Hole carriers in Sr$_{2}$Hf$_{3}$O$_{8}$ (C2/m) was studied in HSE06 + SOC, where its max. power factor/τ (T = 300 K) equals 12 ×10¹⁰ W/(m K² s), its max. power factor/τ (T = 600 K) equals 18 ×10¹⁰ W/(m K² s) and its max. power factor/τ (T = 900 K) equals 20 ×10¹⁰ W/(m K² s).
Within r2SCAN, wurtzite AlN is found to have a slope of the CB edge energy vs. temperature at room temperature in a fixed cell of -0.24 meV/K, a zero-point renormalization of the conduction band minimum at fixed lattice parameters of -183 meV and a CBM renormalization at room temperature without thermal expansion of -217 meV.
Within r2SCAN, Sc$_{2}$SeS$_{2}$ (Immm) (calculated at 600 K) is found to have a lattice heat conductivity of 4.5 W m-1 K-1, an isotopically pure lattice thermal conductivity of 4.6 W m-1 K-1, a lattice thermal conductivity including grain-boundary scattering (100 nm grains) of 3.1 W m-1 K-1, a lattice heat diffusivity of 2.6 mm²/s, a C$_{V}$ per unit volume of 1.77 MJ/(m³ K) and a heat-capacity-weighted relative anharmonic linewidth (% of phonon frequency) of 4.0.
Within r2SCAN, Al2S3 (I41/amd) is found to have a static dielectric constant ε$_{0}$ of 10.
CuMgRhO$_{4}$ (Imma) was studied in r2SCAN, where its average vibrational frequency of the copper atoms equals 241 cm⁻¹, its average vibrational frequency of the magnesium atoms equals 328 cm⁻¹, its average vibrational frequency of the rhodium atoms equals 262 cm⁻¹ and its average vibrational frequency of the oxygen atoms equals 449 cm⁻¹.
Hole carriers in Sr$_{3}$Y(BO$_{3}$)$_{3}$ (R$\bar{3}$) was studied in HSE06 + SOC (remark: The holes are so heavy that they may hop rather than move in bands, which the calculation assumes), where its thermopower at 900 K for a doping level of 1e+18 cm⁻³ equals 842 μV/K, its thermopower at 900 K for a doping level of 1e+19 cm⁻³ equals 644 μV/K, its thermopower at 900 K for a doping level of 1e+20 cm⁻³ equals 445 μV/K and its thermopower at 900 K for a doping level of 1e+21 cm⁻³ equals 245 μV/K.
alpha-K$_{2}$AgF$_{4}$ was studied in r2SCAN, where its magnetization M equals 0.1 μB per atom.
half-Heusler ThNiSn was studied in r2SCAN (remark: signs depend on the cell's orientation), where its piezoelectric matrix element d$_{14}$ (strain-charge form) equals 18.2 pC/N.
Within r2SCAN, L12 TmTl$_{3}$ is found to have a Tm RMS displacement per axis at 298 K of 0.126 Å and a Tl RMS displacement per axis at 298 K of 0.125 Å.
Lu$_{2}$SiO$_{5}$ (P2$_{1}$/c) was studied in r2SCAN, where its main Raman peak position equals 868 cm⁻¹, its area percentage of the strongest Raman peak equals 12, its scattering efficiency of the most intense Raman band equals 21 ×10⁻⁹ per cm per sr, its combined scattering efficiency of all Raman-active modes equals 180 ×10⁻⁹ per cm per sr and its average electronic contribution to the dielectric constant equals 3.50.
Within r2SCAN+rVV10, CdInSbSe (R3m) (at 300 K) is found to have an upper cut-off frequency enclosing 50% of the integrated spectral thermal conductivity κ(ω) for 100 nm grains of 38 cm⁻¹ and an upper cut-off frequency enclosing 90% of the integrated spectral thermal conductivity κ(ω) for 100 nm grains of 79 cm⁻¹.
ordered Cd$_{0.25}$Zn$_{0.75}$O (P3m1) was studied in r2SCAN, where its electron polaron coupling constant α equals 0.536, its electron polaron binding energy E$_{p}$ equals 34 meV, its polaronic electron mass equals 0.17 m0, its Fröhlich α (holes) equals 1.89, its h⁺ polaron binding energy equals 123 meV and its polaron effective mass m$_{p}$* (holes) equals 3.8 m0.
LiNdP4N8 (Pnma) was studied in r2SCAN, where its largest phonon frequency in the Brillouin zone equals 1266 cm⁻¹, its highest Γ-point LO phonon wavenumber equals 1266 cm⁻¹, its mean vibrational frequency equals 581 cm⁻¹, its Θ$_{D}$ from the first moment of the phonon DOS equals 1115 K, its largest phonon band gap equals 13 cm⁻¹ and its zero-point vibrational energy (ZPVE) equals 108.1 meV atom⁻¹.
AgMgRuF$_{6}$ (P$\bar{3}$1c) was studied in r2SCAN, where its Ag RMS displacement per axis at 298 K equals 0.124 Å, its Mg RMS displacement per axis at 298 K equals 0.115 Å, its Ru RMS displacement per axis at 298 K equals 0.104 Å and its F RMS displacement per axis at 298 K equals 0.138 Å.
Within r2SCAN, Ti$_{4}$N$_{3}$ (Cmmm) is found to have a TCR at room temperature of 0.46 % per K, a 77 K resistivity of 1.7 μΩ cm, an electrical resistivity ρ at room temperature of a 8 nm wire oriented along the most favourable of the three axes of 38 μΩ cm, a current-weighted MFP at room temperature of 4.4 nm, a Drude scattering time τ at room temperature of 9.9 fs and a κ$_{e}$ (Wiedemann–Franz, 300 K) of 25 W m-1 K-1.
K3Cu3As2 (R-3m) was studied in r2SCAN, where its vib. free energy (50 K) equals 22 meV atom⁻¹, its vib. free energy (100 K) equals 15 meV atom⁻¹, its vib. free energy (200 K) equals -11 meV atom⁻¹, its vib. free energy (298 K) equals -49 meV atom⁻¹, its vib. free energy (600 K) equals -210 meV atom⁻¹ and its vib. free energy (1000 K) equals -483 meV atom⁻¹.
Within r2SCAN, Sr$_{3}$OsO$_{6}$ (P$\bar{1}$) is found to have a mean atomic volume of 15 Å^3/atom.
Within r2SCAN+U, CeB$_{2}$O$_{4}$Cl (P$\bar{1}$) is found to have a calculated bandgap of 2.0 eV.
Rb$_{2}$GeS$_{3}$ (C2/m) was studied in r2SCAN+rVV10, where its Rb RMS displacement per axis at 0 K equals 0.057 Å, its Ge RMS displacement per axis at 0 K equals 0.046 Å and its S RMS displacement per axis at 0 K equals 0.063 Å.
Within r2SCAN + SOC, ordered ZnSn$_{0.5}$Ge$_{0.5}$As$_{2}$ (I$\bar{4}$) (remark: The undoped crystal's own electrons and holes change the coefficient by 10 μV/K or more up to 10¹⁸ per cm³ at 600 K and up to 10¹⁹ at 900 K, and the second set's often at heavier doping and lower temperature too. Those values, of which some even have their sign reversed, hang on the gap, and on giving electrons and holes the same relaxation time. r2SCAN usually makes a gap too narrow. HSE06 gives these bands a gap of 0.82 eV) is found to have an intrinsic S at room temperature of -502 μV/K, an intrinsic S at 600 K of -241 μV/K and an intrinsic S at 900 K of -164 μV/K.
Hole carriers in ordered W$_{0.75}$Mo$_{0.25}$Se$_{1.5}$S$_{0.5}$ (P3m1) was studied in r2SCAN + SOC (remark: The undoped crystal's own electrons and holes change the coefficient by 10 μV/K or more up to 10¹⁸ per cm³ at 600 K and up to 10¹⁹ at 900 K, and the second set's often at heavier doping and lower temperature too. Those values, of which some even have their sign reversed, hang on the gap, and on giving electrons and holes the same relaxation time. r2SCAN usually makes a gap too narrow. HSE06 gives these bands a gap of 0.78 eV), where its thermopower at room temperature for a doping level of 1e+18 cm⁻³ equals 526 μV/K, its thermopower at room temperature for a doping level of 1e+19 cm⁻³ equals 328 μV/K, its thermopower at room temperature for a doping level of 1e+20 cm⁻³ equals 137 μV/K and its thermopower at room temperature for a doping level of 1e+21 cm⁻³ equals 29 μV/K.
Within r2SCAN, triclinic CuWO$_{4}$ (calculated at 600 K) is found to have a median v$_{g}$ of heat-carrying phonons along the direction of lowest κ of 1.2 km/s and a median relaxation time of heat-carrying phonons along the lowest-κ direction of 5.0 ps.
BaScS$_{2}$F (P4/mmm) was studied in r2SCAN, where its largest phonon frequency in the Brillouin zone equals 482 cm⁻¹, its highest Γ-point LO phonon wavenumber equals 471 cm⁻¹, its mean vibrational frequency equals 197 cm⁻¹, its Θ$_{D}$ from the first moment of the phonon DOS equals 378 K, its largest phonon band gap equals 0 cm⁻¹ and its zero-point vibrational energy (ZPVE) equals 36.6 meV atom⁻¹.
AgAuF$_{2}$ (R$\bar{3}$m) was studied in r2SCAN (remark: has imaginary modes), where its softest phonon mode frequency (negative if unstable) equals -14 cm⁻¹.